{"compound": "Co9Sc2Zr", "space_group": "R-3m, no. 166", "method": "DFT (r2SCAN)", "formation enthalpy [eV/atom]": -0.19}
{"compound": "scheelite GeO4Th", "method": "hybrid DFT (HSE06)", "formation enthalpy [eV/atom]": -2.88}
{"compound": "Cu3PSSe3", "space_group": "Cm, no. 8", "method": "DFT (r2SCAN)", "formation enthalpy [eV/atom]": -0.24}
{"compound": "AgCdCuSiTe4", "space_group": "I-4, no. 82", "method": "DFT (r2SCAN)", "formation enthalpy [eV/atom]": -0.23}